First-principles data

| crystal | system | theory | remark | result |
|---|---|---|---|---|
| Co(PF3) on the Si-terminated (111) surface of CoSi2 | - | rev-vdW-DF2 | - | q_ads (Bader) -0.30 e; adsorbate-induced work function change, one adsorbate per 1.12 nm² 0.24 eV; highest-frequency harmonic mode of the adsorbate 822 cm-1 |
| MoN(CO)3/β-Mo2N(001) (mixed Mo/N termination) | - | rev-vdW-DF2 | - | q_ads (Bader) -2.46 e; adsorbate-induced work function change, one adsorbate per 1.08 nm² 0.95 eV; highest-frequency harmonic mode of the adsorbate 1946 cm-1 |
| Cl adatom on clean GaP(110) | θ = 0.80 nm⁻² | r2SCAN+rVV10 | - | adsorbate net charge from Bader analysis -0.62 e; vacuum-level change caused by the adsorbate 0.34 eV; magnitude of the net Hirshfeld spin moment on the adsorbate 0.00 Bohr magnetons |
| CH3CH2O adsorbed on CH2CHCH2-precovered Mo(110) with 2.7 CH2CHCH2 per nm² | supercell area of 1.12 nm² | rev-vdW-DF2 | - | q_ads (Bader) -0.64 e; ΔΦ_ads -0.36 eV; highest-frequency harmonic mode of the adsorbate 3017 cm-1 |
| MeNH2 adsorbed on bare RuAl(110) | molecularly adsorbed at 1.00 per nm² | r2SCAN+rVV10 | - | adsorbate net charge from Bader analysis 0.11 e; change in work function on adsorption (ΔΦ) -0.95 eV |
| adsorbed atomic H on Si-terminated tetragonal-phase MoSi2(112) precovered with 4.8 × 10¹⁴ Si atoms/cm² | supercell area of 1.24 nm² | rev-vdW-DF2 | - | q_ads (Bader) -0.62 e; ΔΦ_ads 0.00 eV; highest-frequency harmonic mode of the adsorbate 2000 cm-1 |
| BF3 on TiN(111) capped by 1 ML O in the N lattice sites of the next layer | molecularly adsorbed at 1.08 per nm² | r2SCAN+rVV10 | an idealized termination | adsorbate net charge from Bader analysis -0.03 e; change in work function on adsorption (ΔΦ) 0.18 eV |
| SiH2 adsorbed on Si-terminated NbSi2(10-12) | - | rev-vdW-DF2 | - | q_ads (Bader) -0.29 e; adsorbate-induced work function change, one adsorbate per 1.53 nm² -0.17 eV; highest-frequency harmonic mode of the adsorbate 2112 cm-1 |
| CH2C(O)CHC(CH)O* on O-precovered Rh(111), 6.0 O nm⁻² | supercell area of 1.01 nm² | rev-vdW-DF2 | - | q_ads (Bader) -0.49 e; ΔΦ_ads 0.10 eV; highest-frequency harmonic mode of the adsorbate 3090 cm-1 |
| CF2/Cu2O(111) adsorption system with a bare substrate | molecularly adsorbed at 0.81 per nm² | r2SCAN+rVV10 | at best metastable, as a reacted form is lower in r2SCAN+rVV10 | adsorbate net charge from Bader analysis -0.30 e; vacuum-level change caused by the adsorbate 0.00 eV |
| SiH4* on O-precovered Ru(0001), 11.8 O nm⁻² | supercell area of 1.02 nm² | rev-vdW-DF2 | it may split as it lands | q_ads (Bader) 0.02 e; ΔΦ_ads -0.10 eV; highest-frequency harmonic mode of the adsorbate 2183 cm-1 |
| SiH2(NHtBu)2 adsorbed on Si(111), with one CH3 on each top Si atom | coverage 0.65 per nm², intact | r2SCAN+rVV10 | - | adsorbate net charge from Bader analysis 0.00 e; vacuum-level change caused by the adsorbate -0.04 eV |
| Si2 on the Si-terminated (110) surface of Mo3Si | - | rev-vdW-DF2 | - | q_ads (Bader) -0.27 e; adsorbate-induced work function change, one adsorbate per 1.35 nm² 0.05 eV; highest-frequency harmonic mode of the adsorbate 306 cm-1 |
| adsorbed CH3CH2CHC on Si-terminated C54-TiSi2(111) | - | rev-vdW-DF2 | - | q_ads (Bader) -1.57 e; adsorbate-induced work function change, one adsorbate per 1.36 nm² -0.34 eV; highest-frequency harmonic mode of the adsorbate 3009 cm-1 |
| SiMe3(NMe2) adsorbed on bare monoclinic HfO2(001) | molecularly adsorbed at 0.95 per nm² | r2SCAN+rVV10 | the surface is metastable, as it has a lower form; a bond of the surface opens | adsorbate net charge from Bader analysis 0.07 e; vacuum-level change caused by the adsorbate -1.17 eV |
| CH3CHCH on the Si-terminated (110) surface of Mo5Si3 | - | rev-vdW-DF2 | - | q_ads (Bader) -0.50 e; adsorbate-induced work function change, one adsorbate per 1.01 nm² -0.40 eV; highest-frequency harmonic mode of the adsorbate 3015 cm-1 |
| hexafluorobutadiene adsorbed on a free sheet of graphene | molecularly adsorbed at 0.77 per nm² | r2SCAN+rVV10 | - | adsorbate net charge from Bader analysis -0.03 e; change in work function on adsorption (ΔΦ) 0.01 eV |
| Al/Ir-terminated IrAl(110) with adsorbed IrH(CO)3 | - | rev-vdW-DF2 | some starts fell apart, so it may be short-lived | q_ads (Bader) -0.98 e; adsorbate-induced work function change, one adsorbate per 1.02 nm² 0.39 eV; highest-frequency harmonic mode of the adsorbate 2026 cm-1 |
| Ta(CH3NCH2)(N(CH3)2) surface species on Al-terminated Al3Ta(110) | - | rev-vdW-DF2 | - | q_ads (Bader) -1.02 e; adsorbate-induced work function change, one adsorbate per 1.4 nm² -0.64 eV; highest-frequency harmonic mode of the adsorbate 2999 cm-1 |
| CH3CH2C adsorbed on Si-terminated NiSi2(111) | - | rev-vdW-DF2 | - | q_ads (Bader) -1.36 e; adsorbate-induced work function change, one adsorbate per 1.15 nm² -0.22 eV; highest-frequency harmonic mode of the adsorbate 3002 cm-1 |
| SiH4 on the (0001) surface of θ-TaN with a full NH layer in the positions of the next N | molecularly adsorbed at 1.12 per nm² | r2SCAN+rVV10 | an idealized termination | adsorbate net charge from Bader analysis 0.00 e; change in work function on adsorption (ΔΦ) 0.04 eV |
| Ni(PF3)2 adsorbed on Al/Ni-terminated NiAl(110) | - | rev-vdW-DF2 | - | q_ads (Bader) -0.48 e; adsorbate-induced work function change, one adsorbate per 0.94 nm² 0.37 eV; highest-frequency harmonic mode of the adsorbate 847 cm-1 |
| CHNHC adsorbed on the Ir(111) surface | - | rev-vdW-DF2 | - | q_ads (Bader) -0.19 e; adsorbate-induced work function change, one adsorbate per 1.03 nm² -1.19 eV; highest-frequency harmonic mode of the adsorbate 3399 cm-1 |
| Sn(NMe2)4 adsorbed on hydroxylated anatase TiO2(001), with 4.7 terminal OH per nm² | coverage 0.78 per nm², intact | r2SCAN+rVV10 | the real surface's reconstruction is left out | adsorbate net charge from Bader analysis 0.26 e; vacuum-level change caused by the adsorbate -0.84 eV |
| HfCp2Cl2 adsorbed on amorphous SiO2 with 4.1 Si-CH3 per nm² | molecularly adsorbed at 0.69 per nm² | r2SCAN+rVV10 | one small patch, and a learned potential made the glass | adsorbate net charge from Bader analysis 0.00 e; vacuum-level change caused by the adsorbate 0.59 eV |
| SiH3 on an a-Al2O3 surface with an OH density of 7.2 nm⁻² | molecularly adsorbed at 0.90 per nm² | r2SCAN+rVV10 | one small patch, and a learned potential made the glass; the surface is metastable, as it has a lower form | adsorbate net charge from Bader analysis 0.80 e; vacuum-level change caused by the adsorbate 0.07 eV; magnitude of the net Hirshfeld spin moment on the adsorbate 0.11 Bohr magnetons |
| Hf(NMe2)4 adsorbed on a free monolayer of MoS2, with one top S in 16 missing | coverage 0.72 per nm², intact | r2SCAN+rVV10 | the gap nearly closes, so it's sensitive to the cell and method | adsorbate net charge from Bader analysis 0.09 e; vacuum-level change caused by the adsorbate -0.34 eV |
| SiCl2F adsorbed on Ni/Si-terminated NiSi(010) (axes b < a < c) | - | rev-vdW-DF2 | - | q_ads (Bader) -0.42 e; adsorbate-induced work function change, one adsorbate per 1.16 nm² 0.17 eV; highest-frequency harmonic mode of the adsorbate 849 cm-1 |
| atomic O adsorbed on fluorinated monoclinic ZrO2(-111), with 18.0 F per nm² | coverage 0.75 per nm² | r2SCAN+rVV10 | the surface is metastable, as it has a lower form; a bond of the surface opens | adsorbate net charge from Bader analysis -0.66 e; vacuum-level change caused by the adsorbate -0.19 eV; magnitude of the net Hirshfeld spin moment on the adsorbate 0.00 Bohr magnetons |
| octafluorocyclobutane adsorbed on bare rutile SnO2(110) | molecularly adsorbed at 0.78 per nm² | r2SCAN+rVV10 | - | adsorbate net charge from Bader analysis -0.01 e; vacuum-level change caused by the adsorbate -0.52 eV |
| atomic O adsorbed on bare Si0.5Ge0.5(100), with buckled dimers (p(2×2)) | coverage 0.82 per nm² | r2SCAN+rVV10 | one random arrangement of the alloy; a bond of the surface opens | adsorbate net charge from Bader analysis -1.69 e; vacuum-level change caused by the adsorbate 0.01 eV; magnitude of the net Hirshfeld spin moment on the adsorbate 0.00 Bohr magnetons |
| AlMe3 adsorbed on 4H-SiC(000-1), with one H on each top C atom | molecularly adsorbed at 1.02 per nm² | r2SCAN+rVV10 | - | adsorbate net charge from Bader analysis -0.01 e; vacuum-level change caused by the adsorbate 0.08 eV |